heterobilayer with ZrS2 on top of polar CuBiP2S6, polar layer strained into a √3×√3 on 1×1 coincidence cell at 30° rotation, its side without copper facing ZrS2 and its dipole pointing the opposite way / r2SCAN+rVV10 (remark: not checked against measurements) / valence band maximum relative to the vacuum above (at 0.47 of the way from Γ to M in the supercell's folded zone) -6.463 eV / fraction of the VBM state localized on layer 1 from the bottom 98 % / fraction of the VBM state localized on layer 2 from the bottom 2 % / CBM energy w.r.t. the top-side vacuum level, at M of the supercell BZ -5.287 eV / proportion of the conduction-band-edge state localised in layer 1 from the bottom 1 % / proportion of the conduction-band-edge state localised in layer 2 from the bottom 99 %
H interstitial in amorphous In-Zn-O (In:Zn = 2:1), mean across samples / DD-PBE0 + transition-state theory with r2SCAN prefactors (remark: a learned potential made the glass; the activation energy is too high, to judge by measurements) / log10 D (cm²/s) at 100 °C, q = +1 -18.2 / log10 D (cm²/s) at 200 °C, q = +1 -14.6 / log10 D (cm²/s) at 300 °C, q = +1 -12.3
clean GaN(10-10), F atom (in C5HF6O2; bonded to C; F-C 1.34 Å; one of 3 alike) of reacted hexafluoroacetylacetone (enol) (split into C5HF6O2 (on Ga and N) and H (on N)), adsorbed at an areal density of 1.01/nm² / r2SCAN ΔSCF on r2SCAN+rVV10 geometries (remark: not checked against measurements; other products may be lower) / core-level F 1s binding-energy shift (relative to F bonded to C in gaseous Hhfac, F-C 1.35 Å) -1.95 eV / initial-state part of the F 1s shift (relative to F bonded to C in gaseous Hhfac, F-C 1.35 Å) -0.55 eV / final-state (screening) part of the F 1s shift (relative to F bonded to C in gaseous Hhfac, F-C 1.35 Å) -1.40 eV
bare (111)-oriented Rh, band of the C-H stretch of CH3 bonded to N (the higher in wavenumber of 2 such; 2 modes per cell) at the reacting site after the step SiMe3(NMe2) → SiMe3* + NMe2*, in-plane cell area of 1.0 nm² / rev-vdW-DF2 (remark: the product may have lower forms) / bond length averaged over the stretching bonds 1.107 Å
reaction MoH(Cp)* → MoH* + (Cp)* on Mo/Si-terminated tetragonal MoSi2(110) / harmonic transition-state theory on rev-vdW-DF2 (remark: this method missed its lab check on barriers; the saddle has no imaginary mode on a rigid slab) / base-10 logarithm of the forward reaction rate constant in s⁻¹ at 200 °C -15.2 / base-10 logarithm of the forward reaction rate constant in s⁻¹ at 300 °C -10.1 / base-10 logarithm of the forward reaction rate constant in s⁻¹ at 400 °C -6.5 / log10 of the reverse rate coefficient in s⁻¹ per surface site at 300 °C, for unit coverages of the reacting species 9.6
vacancy-compensated Li-doped wurtzite Zn0.67Mg0.33O (Li on 4.17% of cation sites, vacancies on 2.08% of O sites), zero stress, single Zn30Mg16Li2O47 SQS, homogeneous polarization switching via the nonpolar h-BN-like phase / LDA (remark: not checked against measurements) / ferroelectric switching barrier 41.5 meV per formula unit / energy of the switched state relative to the initial state, with the dopant sites unchanged 4.6 meV per formula unit / ½ΔP on switching, c-axis component 80.5 μC/cm2
gas-phase reaction Fe(PF3)5 → Fe(PF3)4 + PF3 / ωB97M-V//PBE0-D3(BJ) (remark: this method missed its lab check) / ΔG_rxn at 700 K and 1 bar -7 kJ mol⁻¹
Rh in place of one Si atom 3.2 Å below the Si-terminated Mo3Si(110) surface / rev-vdW-DF2 / h_Rh above the clean-surface top atomic plane -3.20 Å / shift of Rh from its lattice site 0.03 Å / shortest d(Rh–Mo) 2.67 Å / net charge on rhodium (Bader partitioning) -0.90 e / greatest distance moved by a host atom 0.05 Å
Si dangling bond back-bonded to three N atoms near the Si3N4/GaN(1-100) interface, distance from interface 2 into the amorphous Si3N4: 5.0 Å / HSE06 (remark: one site in one model) / total spin moment in charge state 0 1 μB / minimum bond length at the Si atom (Si–N bond), charge state 0 1.745 Å / atomic charge of Si in the intrinsic atomic orbital basis, charge state 0 1.04 e / maximum on-site spin moment from Hirshfeld partitioning, on Si, charge state 0 0.52 μB
p(2×2) buckled-dimer reconstruction of clean Ge(100), band of the Mo-O stretch of O bonded to Mo (one mode per cell) at the reacting site before the step MoO2Cl* → MoO2* + Cl* (earlier: MoO2Cl2 dissociates at its bond to Cl), in-plane cell area of 1.3 nm² / PBEsol / bond length averaged over the stretching bonds 1.686 Å
AlNi3 [Pm-3m, #221], N interstitial, P_N2 = 1 bar, solid solution only, compounds not considered / PBEsol on rescaled r2SCAN geometries (remark: not checked against measurements; run without spin, though r2SCAN would give the crystal moments; beyond the dilute limit, so only a formal value) / log10 of the nitrogen solubility (atoms per host atom) at 100 °C 3.2 / log10 of the nitrogen solubility (atoms per host atom) at 400 °C -0.6
Al(CH3)3* → Al(CH3)2* + CH3* step on a mixed Al/Co-terminated CoAl(110) slab carrying 3.3 co-adsorbed CH2CHCH2 per nm², in-plane cell area 0.91 nm² / RPBE//rev-vdW-DF2 (remark: this method puts whole depositions too far uphill) / reaction energy relative to isolated adsorbed species, without coadsorbate interactions -1.14 eV